ScPd6Ge in Amm2 was studied in r2SCAN, where its field gradient Vzz (Sc) equals 1.32 ×10²¹ V/m², its field gradient's asymmetry (Sc) equals 0.33, its quadrupole coupling size (Sc) equals 7.00 MHz, its highest NQR line (Sc) equals 1.48 MHz, its field gradient Vzz (Ge) equals 4.05 ×10²¹ V/m² and its field gradient's asymmetry (Ge) equals 0.58.
cubic Ca4Rh7Sn6 in Im-3m, #229 was studied in r2SCAN, where its field gradient Vzz (Ca) equals 4.09 ×10²¹ V/m², its field gradient's asymmetry (Ca) equals 0.00, its quadrupole coupling size (Ca) equals 4.04 MHz, its highest NQR line (Ca) equals 0.865 MHz, its field gradient Vzz (Sn) equals 4.44 ×10²¹ V/m² and its field gradient's asymmetry (Sn) equals 0.00.
Within r2SCAN, V5MoFe4 in P4/mmm is found to have a field gradient Vzz (Mo) of 5.19 ×10²¹ V/m², a field gradient's asymmetry (Mo) of 0.00, a quadrupole coupling size (Mo) of 2.76 MHz and a highest NQR line (Mo) of 0.828 MHz.
Within r2SCAN, rhombohedral Y2Pd15Ag2 in R-3m, #166 is found to have a field gradient Vzz (Y) of 6.39 ×10²¹ V/m², a field gradient's asymmetry (Y) of 0.00, a field gradient Vzz (Ag) of 5.70 ×10²¹ V/m² and a field gradient's asymmetry (Ag) of 0.00.
Within r2SCAN, orthorhombic Ti3Rh4Ga in Pmma, #51 is found to have a field gradient Vzz (Ga) of -1.16 ×10²¹ V/m², a field gradient's asymmetry (Ga) of 0.27, a quadrupole coupling size (Ga) of 4.79 MHz and a highest NQR line (Ga) of 2.42 MHz.
trigonal NaAgPuCl6 in P-31c, #163 was studied in r2SCAN+U, where its field gradient Vzz (Na) equals 0.162 ×10²¹ V/m², its field gradient's asymmetry (Na) equals 0.52, its quadrupole coupling size (Na) equals 0.407 MHz, its highest NQR line (Na) equals 0.212 MHz, its field gradient Vzz (Ag) equals 0.23 ×10²¹ V/m² and its field gradient's asymmetry (Ag) equals 0.62.
Ag2TiSiO5 in P4/nmm was studied in r2SCAN, where its field gradient Vzz (Ag) equals -7.82 ×10²¹ V/m², its field gradient's asymmetry (Ag) equals 0.79, its field gradient Vzz (Ti) equals 1.71 ×10²¹ V/m², its field gradient's asymmetry (Ti) equals 0.00, its quadrupole coupling size (Ti) equals 10.2 MHz and its highest NQR line (Ti) equals 2.19 MHz.
monoclinic C16H12CuN4O4 in C2/c, #15 was studied in r2SCAN+rVV10, where its field gradient Vzz (Cu) equals -15.3 ×10²¹ V/m², its field gradient's asymmetry (Cu) equals 0.02, its quadrupole coupling size (Cu) equals 81.3 MHz and its highest NQR line (Cu) equals 40.7 MHz.